DFT results

Compound; Space group; Case; Theory; Result
trigonal La2GdO3 (lanthanum gadolinium oxide); P-3m1; neutral La vacancy (V_La), μ_La at the La-rich limit; r²SCAN; formation energy 1.5 eV
orthorhombic BaMg5Tl2 intermetallic; Immm; H interstitial (H_i); r²SCAN; change of the cell's net moment with one H atom added 0.00 μB
triclinic KAg7Al8O16 (potassium silver aluminum oxide); P1; -; r²SCANh; formation energy -2.2 eV per atom
monoclinic SrHfGeO5; C2/c; -; r²SCAN; "shear modulus 49 GPa; Young's modulus 129 GPa"
tetragonal Rh2VSn intermetallic; I4/mmm; double counting: fixed, kelvin: 600; r²SCAN+DMFT at 600 K with a fixed double counting, paramagnetic; "paramagnet's gap by DMFT 0.0 eV; paramagnet's largest lasting local moment along one axis by DMFT 1.14 μB"
orthorhombic CdGeAsP; I2_12_12_1; -; r²SCAN; "binding energy of a hydrogen-like donor 3.5 meV; orbital radius of a hydrogen-like donor 136.9 Å; static permittivity that screens a point charge 14.8"
orthorhombic Ba3InAs3 (barium indium arsenide); Cmce; -; r²SCAN+rVV10; formation energy -1.2 eV per atom
tetragonal MnRhAl2 intermetallic; P4/mmm; -; r²SCAN; magnetic moment 0.6 μB per atom